ScRh6Ga5 in Cmmm, orthorhombic; DFT-r2SCAN; formation enthalpy -0.85 eV/atom
Co4Ni6CuRu in I4/mmm, tetragonal; DFT-r2SCAN (remark: doubtful: it includes the strain energy of another functional's geometry); formation enthalpy 0.06 eV/atom
Sc2Hf3N4 in P-3m1; PET-OMAD-S (machine-learned potential); formation enthalpy -1.87 eV/atom
Pt5Al in Cmmm, orthorhombic; BEEF-vdW; formation enthalpy -0.45 eV/atom
Ga4Se3S in Pmc21; r2SCAN+D3(BJ); formation enthalpy -0.72 eV/atom
TaMo4Se10 in P1, triclinic, freestanding sheet, 1 monolayer; HSE06+D3(BJ) (remark: doubtful: it includes the strain energy of another functional's geometry); formation enthalpy -0.60 eV/atom
CoCu2Al8 in C2/m, monoclinic; DFT-PBEsol; formation enthalpy -0.17 eV/atom
Ba2Cd2Se3SO16 in P1, triclinic; MACE-MPA-0 (machine-learned potential); formation enthalpy -1.56 eV/atom
ThBrCl in P21/m, sheet, 1 layer; r2SCAN+D3(BJ); formation enthalpy -1.93 eV/atom
Pd2Au5Ag2 in C2/m, monoclinic; rev-vdW-DF2 (remark: doubtful: it includes the strain energy of another functional's geometry); formation enthalpy -0.09 eV/atom
Al5GaPAs2Sb3 in Cm, monoclinic; mBEEF (remark: doubtful: it includes the strain energy of another functional's geometry); formation enthalpy -0.42 eV/atom
beta-zinc diphosphide in P21/c, monoclinic; r2SCAN+D3(BJ)-ATM+SOC; formation enthalpy -0.32 eV/atom; vs experimental value: ZnP2 (phase not stated): formation enthalpy = -101.7 kJ/mol, or -0.3513 eV/atom (298 K, relative to white phosphorus)
Hf4SiC2 in Cmcm; vdW-DF3-opt2; formation enthalpy -0.88 eV/atom
Ti4C3Bi in R-3m, rhombohedral; DFT-PBEsol; formation enthalpy -0.76 eV/atom
Fe4Co3 in R-3m, rhombohedral; r2SCAN+rVV10 (remark: doubtful: it includes the strain energy of another functional's geometry); formation enthalpy -0.19 eV/atom
SrNi2Ga2 in I4/mmm, tetragonal; DFT-r2SCAN; formation enthalpy -0.40 eV/atom
RbKMn2F6 in I-42m, tetragonal; DFT-r2SCAN (remark: not the ground state; doubtful: it includes the strain energy of another functional's geometry); formation enthalpy -3.02 eV/atom
Zr2S3 in R-3; r2SCAN+SOC (remark: doubtful: it includes the strain energy of another functional's geometry); formation enthalpy -1.85 eV/atom
VPd in Pnma, orthorhombic; DFT-HSE06 (remark: doubtful: it includes the strain energy of another functional's geometry); formation enthalpy -0.16 eV/atom
Ni2HfGe2 in I4/mmm, tetragonal; DFT-r2SCAN; formation enthalpy -0.48 eV/atom
AlGeP in P3m1, trigonal; DFT-HSE06 (remark: doubtful: it includes the strain energy of another functional's geometry); formation enthalpy -0.42 eV/atom
SrIr2Si2 in P4/nmm, tetragonal; OFR2 (remark: doubtful: it includes the strain energy of another functional's geometry); formation enthalpy -0.84 eV/atom
Ba2Sr2Au4AsP3 in C2, monoclinic; DFT-PBEsol (remark: doubtful: it relaxed to a cell whose proportions differ from the given one's by over 8%); formation enthalpy -0.85 eV/atom
BaAs2P in C2/m; DFT-HSE06; formation enthalpy -0.75 eV/atom